* O8 Rb3 Ta1 (#121), at T = 300 K: r2SCAN phonon frequency at which cumulative κ$_{lat}$ reaches 90% of the total 122 cm^-1
* Co1 Sb3 (#204), at T = 300 K: r2SCAN phonon frequency at which cumulative κ$_{lat}$ reaches 50% of the total 45 cm^-1, phonon frequency at which cumulative κ$_{lat}$ reaches 90% of the total 97 cm^-1
* Na2ZnB6O11 (C2/c), at 300 K: r2SCAN phonon frequency at which cumulative κ$_{lat}$ reaches 50% of the total 91 cm^-1, phonon frequency at which cumulative κ$_{lat}$ reaches 90% of the total 634 cm^-1
* O2 Si1 (#122), at T = 300 K: r2SCAN phonon frequency at which cumulative κ$_{lat}$ reaches 50% of the total 115 cm^-1, phonon frequency at which cumulative κ$_{lat}$ reaches 90% of the total 310 cm^-1
* natroxalate (Na$_{2}$C$_{2}$O$_{4}$), at T = 300 K: r2SCAN phonon frequency at which cumulative κ$_{lat}$ reaches 50% of the total 70 cm^-1
* wurtzite InN (#186), at T = 300 K: r2SCAN phonon frequency at which cumulative κ$_{lat}$ reaches 50% of the total 94 cm^-1, phonon frequency at which cumulative κ$_{lat}$ reaches 90% of the total 161 cm^-1
* cubic Mg$_{3}$As$_{2}$ (#206), at T = 300 K: r2SCAN phonon frequency at which cumulative κ$_{lat}$ reaches 50% of the total 41 cm^-1, phonon frequency at which cumulative κ$_{lat}$ reaches 90% of the total 99 cm^-1
* B2 Ba1 O7 Sb2 (#155), at T = 300 K: r2SCAN phonon frequency at which cumulative κ$_{lat}$ reaches 90% of the total 168 cm^-1